Calculated properties

crystal; symmetry; case; theory; remark; result
RbTlLiMnH6; P3m1; -; r²SCAN; -; "isotropic aggregate VS 1.194 km/s; Debye temperature derived from elastic moduli 167.0 K"
Ag2SnSSe2(010) surface; Cmc2_1; 7.2 Å slab; r²SCAN; -; ionization energy 5.6 eV
Ca3Al4Sn2; P31m; neutral Al vacancy (9-fold site), 54-atom cell; HSE; -; density of states within about 0.4 eV of the Fermi energy 0.331 states/eV per atom
InGa4Bi; P6/mmm; -; HSE; doubtful: it includes the strain energy of another functional's geometry; formation energy per atom 0.1 eV atom⁻¹